First-principles data

TaNbAsP (Pmm2), -0.75% biaxial strain in the (001) plane
functional: DFT (r2SCAN)
energy relative to the unstrained cell: 2.349 meV/atom
mean in-plane stress, positive in tension: -2.831 GPa

NdRuO3 (Pm-3m)
functional: LAK
calculated band gap: 0.00 eV

trigonal Ge₂SbAlS₅ (P3m1, #156), at 1 GPa
functional: rev-vdW-DF2
lattice constant a: 3.720 Å
lattice constant c: 15.09 Å
density: 4.172 g/cm³
mean distance to the nearest neighbour: 2.575 Å
mean distance from the S site to its first shell of neighbours: 2.656 Å

hexagonal TaPdGe (P-62m, #189)
functional: PET-OMAD-S (machine-learned potential)
volume: 15.5 Å³ per atom

tetragonal Sr₂ZrTiO₆ (P4/mmm, #123)
functional: DFT (PBEsol)
remark: doubtful
electron effective mass: 0.65 electron masses

BiGaTe2H2 (Pmm2)
functional: DFT (PBE)
remark: doubtful: it includes the strain energy of another functional's geometry
formation energy: 0.21 eV per atom

tetragonal Cu₃Ni (I4/mmm, #139), -2% uniaxial strain along [100]
functional: DFT (PBEsol)
mean Fermi velocity: 5.562 10⁵ m/s
energy relative to the unstrained cell: 1.412 meV/atom
uniaxial stress, positive in tension: -1.886 GPa

tetragonal YScN₂ (P4/mmm, #123)
functional: vdW-DF2
lowest optical phonon at the zone centre (negative if imaginary): -167.1 cm⁻¹

orthorhombic TaSnS₄ (Cmmm, #65)
functional: DFT (PBEsol)
density: 5.447 g/cm³
mean distance to the nearest neighbour: 2.450 Å
lattice constant a: 8.316 Å
lattice constant b: 8.465 Å
lattice constant c: 3.706 Å
mean distance from the Ta site to its 6 nearest neighbours: 2.441 Å

monoclinic ZrPtS₂Te₂ (Cm, #8)
functional: DFT (PBEsol)
density: 7.068 g/cm³
mean distance to the nearest neighbour: 2.514 Å
lattice constant a: 12.18 Å
lattice constant b: 7.676 Å
lattice constant c: 7.513 Å
β of the conventional cell: 125.9 °

tetragonal BaMnZn₂ (P4/mmm, #123), spins ferromagnetic
functional: DFT (PBE)
density of states within about 0.4 eV of the Fermi level: 0.673 states/eV per atom
spin polarisation near the Fermi level: -20.33 %
largest spin moment on one atom: 3.558 μB
shear modulus (Hill average): 17.57 GPa
Young's modulus (Hill average): 46.57 GPa
elastic constant C11: 44.35 GPa

tetragonal AlInB₂Sb₄ (P-4m2, #115), +1% biaxial strain in the (110) plane
functional: DFT (PBE)
density of states within about 0.4 eV of the Fermi level: 0.146 states/eV per atom
energy relative to the unstrained cell: 1.500 meV/atom
mean in-plane stress, positive in tension: 0.927 GPa

Zn3Ge3Sb4F4 (Imm2)
functional: DFT (PBE)
formation energy: -0.66 eV per atom

Au4VO4 (I-4), on the lattice of Ag4VO4
functional: DFT (PBEsol)
density of states within about 0.2 eV of the Fermi level: 0.401 states/eV per atom

Ga2AlSb3 (Imm2)
functional: GW (G0W0 from PBE)
calculated band gap: 0.88 eV

trigonal SnGe₁₁ (P3m1, #156)
functional: DFT (PBE)
formation energy: 0.04 eV per atom